Simulation summary

CaTaB4 (P6/mmm, no. 191) / r2SCAN / volume 10.4 Å³ per atom
BN (0001) [P6_3/mmc]/B2O3 (01-11) [P3_121] heterostructure / r2SCAN+rVV10 with HSE06 band edges / valence offset (film less substrate) 2.77 eV / conduction offset (film less substrate) -0.223 eV
MoS2 (0001) [P6_3/mmc]/Ba3P2O8 (0001) [R-3m] heterostructure / r2SCAN+rVV10 with HSE06 band edges / valence offset (film less substrate) -0.00894 eV / conduction offset (film less substrate) -5.62 eV
R-3c InBO3(10-14) on C2/c LiTa3O8(110) / r2SCAN+rVV10 / work of separation 0.943 J/m² / shortest distance across 1.87 Å / interface dipole -0.386 eV
P63/mmc Zn(0001) on Fm-3m Ar(111) / r2SCAN+rVV10 with HSE06 band edges (remark: this method failed a lab check: a barrier's change between two metals on one substrate) / electron barrier 3.65 eV / hole barrier 6.76 eV
Bi2Al4O9 (010) [Pbam]/BP (110) [F-43m] heterostructure / r2SCAN+rVV10 with HSE06 band edges / valence offset (film less substrate) -1.61 eV / conduction offset (film less substrate) 0.296 eV
Li (110) [Im-3m]/CrSb (10-10) [P6_3/mmc] interface / r2SCAN+rVV10 / work of separation 2.18 J/m² / shortest distance across 2.73 Å / contact potential -1.76 eV
Cs2TeCl6 (100) [Fm-3m]/HfS3 (001) [P2_1/m] interface, lattice match 2 / r2SCAN+rVV10 / work of separation 0.142 J/m² / shortest distance across 3.39 Å / interface dipole -0.0334 eV